With r²SCAN+rVV10, we obtain for a neutral Ti vacancy (V_Ti) in TiCoAl intermetallic in I4mm, No. 107 (27-atom cell, from the pure elements) a defect formation energy of 2.39 eV. With GGA-PBEsol, we obtain for a neutral Ag vacancy (V_Ag) (site 2 of 2) in Ag₃Sn intermetallic in I4/mmm, No. 139 (32-atom cell, Ag-rich) (remark: doubtful) a defect formation energy of 0.35 eV. With r²SCAN, we obtain for a neutral Fe vacancy (V_Fe) (site 2 of 2) in LiFeO₃ (lithium iron oxide) in P1, No. 1 (30-atom cell, from the pure elements) (remark: not the ground state; doubtful: the run may have ended in a false, metastable or unconverged electronic or spin state) a defect formation energy of 10.35 eV. With r²SCAN+SOC, we obtain for a neutral In vacancy in TaNbIn in I4mm (27-atom cell, from the pure elements) (remark: doubtful: it includes the strain energy of another functional's geometry) a defect formation energy of 3.34 eV. Calculations on a neutral Ge vacancy (V_Ge) in Zr₄InGe (zirconium indium germanide) in P4/mcc, No. 124 (24-atom cell, from the pure elements) with GGA-PBEsol yield a defect formation energy of 3.54 eV. Calculations on a neutral Ir vacancy (V_Ir) (site 1 of 3) in K₃Ir₂O₆ (potassium iridium oxide) in R-3, No. 148 (44-atom cell, from the pure elements) with PET-OMat-S (machine-learned potential) yield a defect formation energy of 2.18 eV. With r²SCAN, we obtain for a neutral Al vacancy (V_Al) in Pt₂Cu₂Al intermetallic in R-3m, No. 166 (35-atom cell, from the pure elements) a defect formation energy of 1.08 eV. Calculations on a neutral Ti interstitial in TiPt5P in P4/mmm (28-atom cell, from the pure elements) with MACE-MPA-0 (machine-learned potential) yield a defect formation energy of 1.20 eV.